Computed values

Ni3GeAs5 (Pmn21)
functional: DFT-r2SCAN
ΔHf: -0.2 eV/atom

Na2BeCl4 (Fd-3m, no. 227)
functional: DFT-PBE
V/N: 22 Å³ per atom